Simulation summary

Calculations on the gas-phase reaction MoOI4 → MoI4 + O with r2SCAN-D4//PBE0-D3(BJ) (remark: not checked against measurements) yield a reaction enthalpy at 298 K of 472.0 kJ/mol. With PBE0-D3(BJ)//ωB97X-D3(BJ), we obtain for the gas-phase dissociative electron attachment e⁻ + GaH3(SMe2) → GaH2(SMe2)⁻ (as loosely held pieces) + H (remark: not checked against measurements) a thermochemical threshold energy at 0 K of 2.62 eV. With PBEsol on HSE06 geometries, we obtain for substitutional Fe on the Ga site adjacent to a N-site vacancy (FeGa–VN) in GaN (gallium(III) nitride) (charge +3, spin 5/2, about C3v symmetry, nucleus: Ga with 4 N at 1.91 to 2.00 Å and 1 Fe at 2.71 Å, 2.71 Å from the atom with the most spin, mean of 3 alike) a net spin on the atom (in its Voronoi cell) of 0.011 electrons. Calculations on a substrate-free layer, 1.9 nm thick, parallel to the (110) plane of cubic RuAl (ruthenium monoaluminide) (space group Pm3̄m, No. 221) (slab of 9 atomic layers, ordered F adlayer (7.9 atoms/nm²) on the top surface, 300 K, transport along [11̄0]) with PBEsol on rescaled r2SCAN geometries (remark: not checked against measurements) yield a ballistic conductance per width (Fermi level shifted by -0.2 eV) of 22.6 G₀/nm, a ballistic conductance per width (Fermi level shifted by -0.1 eV) of 20.9 G₀/nm, a ballistic conductance per width (Fermi level shifted by +0.1 eV) of 18.1 G₀/nm and a ballistic conductance per width (Fermi level shifted by +0.2 eV) of 15.8 G₀/nm. Calculations on a freestanding [111]-oriented nanowire, 0.57 nm in diameter, of cubic Al1 Ir1 (space group Pm3̄m, No. 221) (10 atoms/cell, cell formula Al₅Ir₅, 300 K, I ∥ wire axis) with r²SCAN (remark: not checked against measurements) yield a ballistic conductance (Fermi level shifted by -0.2 eV) of 0.349 G₀, a ballistic conductance (Fermi level shifted by -0.1 eV) of 1.62 G₀, a ballistic conductance (Fermi level shifted by +0.1 eV) of 2.52 G₀ and a ballistic conductance (Fermi level shifted by +0.2 eV) of 2.95 G₀. With PBE0-D3(BJ), we obtain for gaseous Ni(tmeda)Cl2 (tmeda: tetramethylethylenediamine) an energy of the broken-symmetry singlet relative to the triplet of 69.0 kJ/mol. Calculations on a free-standing (100) slab of polar orthorhombic (Pca21) HfO₂ with 6 cation layers (polar axis c, 1×2 cell, bare, doped with 1 Si for Hf per 51 Å² cell, dopants in the second cation layer) with r2SCAN+rVV10 (remark: not checked against measurements; the doped film is only metastable) yield a solution energy (taking up α-cristobalite and giving off monoclinic HfO2) of 0.333 eV per Si and a change on doping in the vacuum-level step (face near the dopants minus far face) of -0.20 eV. Calculations on a Ti atom (bonded to 4 N, and to Mo of the surface) of intact adsorbed Ti(NMe2)4 on clean Mo(110) surface (surface concentration Γ = 0.89 nm⁻²) with RPBE ΔSCF on r2SCAN+rVV10 geometries (remark: its lab check passed, but had no case like this; its calibration, in a metal, may not carry over; less sure for a transition metal in a compound) yield a core-level Ti 2p3/2 binding energy (from the Fermi level, calibrated to one measured line) of 454.76 eV. With PBEsol, we obtain for pseudomorphic Ir on bare MgO(100) (remark: the same calculation in r2SCAN+rVV10 missed its lab check on wetting) an energy per atom to add monolayer 3 from the unstrained bulk metal of 0.31 eV. With transition-state theory on RPBE//r2SCAN+rVV10, we obtain for the ligand transfer F* + Hhfac → hfac* + HF, which hands hfac to a top Si atom (originally bonded to 3 O and 1 F) on am-SiO₂ with 4.1 F per nm² of surface (1.45 nm² slab cell) (remark: r2SCAN+rVV10 missed its lab check on barriers; a lower path may exist; one patch of a glass that a learned potential made) a log10 of the rate of crossing the barrier in s⁻¹ (from the gas at 1 Torr, per free site, 150 °C) of -22.2, a log10 of the rate of crossing the barrier in s⁻¹ (from the gas at 1 Torr, per free site, 250 °C) of -18.1 and a log10 of the rate of crossing the barrier in s⁻¹ (from the gas at 1 Torr, per free site, 350 °C) of -15.3. Calculations on an O atom (bonded to 1 In and 2 Ga; 2.74 Å from the defect) at an O vacancy (charge 0; the missing O was bonded to 1 In and 2 Ga; nearest metals Ga at 1.9 Å, In at 2.2 Å, Ga at 3.0 Å, In at 3.0 Å and Zn at 3.5 Å) in a-InGaZnO₄ with r²SCAN (remark: such values missed their lab check; a learned potential made the glass; includes a lasting rearrangement of the glass) yield a quadrupole coupling C_Q of ¹⁷O of 5.01 MHz and a field-gradient asymmetry η of 0.27. With HSE06 ΔSCF on r2SCAN+rVV10 geometries, we obtain for a surface Si atom (bonded to Si and Ge, and to 2 O of the adsorbate; 1.3 Å below the adsorbate-free surface's top heavy atom) beside reacted H2O2 (split into O (on Si), OH (on Si) and H2O (with OH from the slab, with no bond to the surface)) on Si₀.₅Ge₀.₅(100) with all dimers as OH–Si–Ge–H, alternating in orientation along the row (surface concentration Γ = 0.82 nm⁻²) (remark: one random arrangement of the alloy; other products may be lower) a core-level Si 2p3/2 binding energy (from the vacuum level of the adsorbate-free surface, calibrated to one measured line) of 105.41 eV and a core-level Si 2p3/2 binding-energy shift (relative to the substrate's own line) of 1.68 eV. Calculations on the aqueous cleavage of the Si-O bond of Si(OH)3-OSi(OH)3 (a cluster model of SiO2) by water (helped by H2PO4⁻) (3 further explicit waters, etchant at 1 mol/L, an alternative to the lowest path found, associative path) with PBE0-D3(BJ)/SMD//B3LYP-D4 (remark: this method missed its lab check) yield a Gibbs energy barrier at 25 °C (largest rise from the reactants or any minimum reached first) of 71.3 kJ/mol. With RPBE//rev-vdW-DF2, we obtain for NH3 adsorbed on Ru(0001) precovered with 0.6 cymene per nm² (1.59 nm² cell, cymene: p-cymene) (remark: the same calculation in rev-vdW-DF2 missed its lab check on clean surfaces; the clean surface's cell may differ in width) a change in adsorption energy from the clean surface (positive if weaker) of 0.16 eV. Calculations on substitutional Mn on the Hf site (MnHf) in monoclinic hafnium dioxide (space group P2₁/c, No. 14) (charge +2, spin 5/2, about C1 symmetry, nucleus: O with 3 Hf at 2.05 to 2.12 Å, 5.23 Å from the atom with the most spin) with DD-PBE0 on HSE06 geometries yield an isotropic ¹⁷O hyperfine coupling a of -2.56 MHz, an axial ¹⁷O hyperfine coupling b (A∥ = a + 2b) of -3.22 MHz, a quadrupole coupling eQVzz/h of ¹⁷O of -0.84 MHz and a net spin on the atom (in its Voronoi cell) of 0.093 electrons. Calculations on an O atom (bonded to 2 In and 2 Zn; 3.21 Å from the defect) at interstitial H (charge +1; as a hydroxyl; nearest metals Zn at 2.6 Å, In at 2.7 Å, In at 2.7 Å, In at 2.9 Å and Zn at 2.9 Å) in amorphous InGaZnO_x (In/Ga/Zn molar ratio 5/1/6) with LAK on r2SCAN geometries (remark: such values missed their lab check; a learned potential made the glass) yield a quadrupole coupling C_Q of ¹⁷O of -2.65 MHz. With r2SCAN on r2SCAN+rVV10 geometries, we obtain for a surface N atom (bonded to 3 Al, and to Si of the adsorbate; 0.2 Å above the adsorbate-free surface's top heavy atom) beside reacted SiMe4 (split into C3H9Si (on Al and N) and CH3 (on Al)) on bare AlN(101̄0) surface (surface concentration Γ = 1.08 nm⁻²) (remark: other products may be lower) a Bader charge of N (ground state) of -2.39 e and a Bader charge of N (with the core hole, counting its charge) of -1.78 e. With HSE06 ΔSCF on r2SCAN+rVV10 geometries, we obtain for a Si atom (in C4H11NSi; bonded to 2 C and N, and to N of the surface) of reacted SiMe3(NMe2) (split into C4H11NSi (on N and Si), H (on N) and CH3 (on Si)) on clean β-Si₃N₄(0001) surface (surface concentration Γ = 0.67 nm⁻²) (remark: its lab check passed, but had no case like this; the surface is metastable, as it has a lower form; other products may be lower) a core-level Si 2p3/2 binding energy (from the vacuum level of the adsorbate-free surface, calibrated to one measured line) of 107.85 eV and a core-level Si 2p3/2 binding-energy shift (relative to the substrate's own line) of 1.03 eV. With B2GP-PLYP-D3(BJ)//ωB97X-D3(BJ), we obtain for the gas-phase dissociative electron attachment e⁻ + Te(tBu) → Te⁻ + tBu (remark: not checked against measurements) a thermochemical threshold energy at 0 K of 0.15 eV. With PBE0-D3(BJ), we obtain for gaseous HfH2 a Hf-H distance (centre to ligand) of 1.829 Å, an intrinsic atomic orbital charge on the central Hf of 0.69 e and a Bader charge on the central Hf of 1.15 e. Calculations on substitutional Ga adjacent to substitutional Sn (GaSi–SnSi) in Si (elemental silicon) (charge 0, spin 1/2, about C3v symmetry, nucleus: Si with 4 Si at 2.35 to 2.36 Å, 7.74 Å from the atom with the most spin, mean of 3 alike) with r2SCAN on HSE06 geometries (remark: probably depends on the cell's size; the isotropic part lacks core polarization) yield an isotropic ²⁹Si hyperfine coupling a of -4.00 MHz and an axial ²⁹Si hyperfine coupling b (A∥ = a + 2b) of -1.67 MHz. Calculations on an O atom (bonded to 1 Ga and 2 Zn; to 4 Zn without the defect; 2.65 Å from the defect) at an O vacancy holding two H (charge 0; as two H on metals; the missing O was bonded to 2 Ga and 1 Zn; nearest metals Ga at 1.7 Å, Zn at 1.9 Å, Ga at 2.9 Å, Zn at 3.4 Å and Zn at 3.6 Å) in a-GaZnO (Ga:Zn = 1:5) with LAK on r2SCAN geometries (remark: such values missed their lab check; a learned potential made the glass; includes a lasting rearrangement of the glass) yield a quadrupole coupling C_Q of ¹⁷O of 4.11 MHz. With r2SCAN+rVV10, we obtain for intralayer Fe interstitial in free-standing monolayer 2H-MoTe₂ a most stable charge with Fermi level in mid gap of 0.00 e. With optB88-vdW//rev-vdW-DF2, we obtain for SiI₃CH₃ adsorbed on Si-terminated TiSi₂(111) (Strukturbericht C54) (remark: the same calculation in rev-vdW-DF2 missed its lab check) an adsorption energy (negative if bound) of -0.77 eV and a formation energy (against CH4(g), SiH4(g), HI(g) and H2(g)) of -2.78 eV. Calculations on wz-GaN:Zn,Mo with 12.5% Zn and 4.17% Mo as percentages of all cation sites (0 GPa, one Ga₄₀Zn₆Mo₂N₄₈ quasirandom supercell, lowest of the unconstrained ferroelectric switching paths found, 48 formula units) with r2SCAN+rVV10 yield a volume per cation site (at the transition state) of 23.48 Å³, a c/a ratio (at the transition state) of 1.632 and a theoretical band gap (at the transition state) of 0.65 eV. With scalar-relativistic LDA, we obtain for an isolated neutral Ti–I atom pair (lowest-energy state found, with respect to the isolated atoms) (remark: not checked against measurements) an interaction energy (0.6 Å apart) of 1064.7 eV, an interaction energy (0.7 Å apart) of 626.1 eV, an interaction energy (0.8 Å apart) of 395.1 eV, an interaction energy (0.9 Å apart) of 261.4 eV, an interaction energy (1 Å apart) of 175.4 eV and an interaction energy (1.1 Å apart) of 116.8 eV. With r²SCAN, we obtain for 1/3[1̄21̄0](101̄0) slip in hexagonal CdS (cadmium(II) sulfide) (space group P6₃mc, No. 186) (interlayer gap 2.35 Å at the cut, equibiaxial tensile strain of 2% within the slip plane) (remark: not checked against measurements) a unstable stacking fault energy (also relaxed sideways) of 610 mJ/m² and a fraction of the slip at the energy's maximum (also relaxed sideways) of 0.5. Calculations on gaseous Si(SiH3)Cl3 (name: trichloro(silyl)silane) with ωB97M-V//ωB97X-D3(BJ) yield a Si 3p share of the extra electron's orbital in the relaxed anion of 36 %, a Cl 3p share of the extra electron's orbital in the relaxed anion of 34 %, a Si 3s share of the extra electron's orbital in the relaxed anion of 23 %, a share of the extra electron's orbital in the relaxed anion that lies outside the free atoms' occupied shells of 4 % and a root-mean-square radius of the extra electron's orbital in the relaxed anion of 2.1 Å. Calculations on the reaction Hf(NMe2)4 → C8H23HfN4* + H* (by C-H scission; Hf(NMe2)4 = tetrakis(dimethylamido)hafnium) at a full inhibitor layer of isopropanol (bound by iPrOH → C3H7O* + ½ H2; 4.0 per nm²), less one molecule per cell, on bare W(110) (1.48 nm² cell, gas at 10 Pa) with transition-state theory on rev-vdW-DF2//r2SCAN+rVV10 (remark: not checked against measurements; from a constrained structure, not a true saddle; with estimated vibrations) yield a Arrhenius activation energy of the reaction from the adsorbed state (250 °C) of 0.84 eV, a log10 of the rate constant of the reaction from the adsorbed state in s⁻¹ (250 °C) of 0.5, a log10 of the reverse rate constant in s⁻¹ (250 °C) of 3.9 and a log10 of the reaction probability per collision (250 °C) of -14.0. Calculations on the perovskite phase of SrHfO₃ ((001)-oriented film under +3% biaxial strain, Pnma phase) with r2SCAN+rVV10 (remark: not checked against measurements) yield a mean bond length of Sr of 2.750 Å, a shortest bond of Sr of 2.558 Å, an effective coordination number of Sr of 8.5, a largest displacement of Sr from its ideal site of 0.12 Å, a mean bond length of Hf of 2.099 Å and a shortest bond of Hf of 2.054 Å. With HSE06 (relaxed in HSE06), we obtain for one added water molecule (whole or as two hydroxyls) in amorphous In-Ga oxide (In:Ga = 1:1) (at a site beside a void where it rests at charge 0 as two hydroxyls, with O bonded to Ga at 1.86 Å, In at 2.14 Å, and O bonded to Ga at 2.01 Å, In at 2.41 Å, In at 2.60 Å, Fermi level at the conduction band minimum, against water vapour) (remark: a learned potential made the glass; not checked against measurements, and a related check on crystals missed; without dispersion; one site in one model) a formation energy (charge 0) of -0.39 eV. Calculations on substitutional Pd (PdC) in cubic C (carbon) (space group Fd3̄m, No. 227) (each chemical potential set to the energy per atom of the pure element) with HSE06 (remark: a hybrid suits this metal reservoir poorly; not checked against measurements) yield a formation energy with Fermi level at valence band top (charge -2) of 20.58 eV.